compound, symmetry, theory, hole conductivity effective mass (directional harmonic mean) [m_e], ΔE_mix vs. Cm InGeI2Br and Cm InPbI2Br [meV per atom]
In2PbGeI4Br2, Cm, LDA, 0.553, 5.587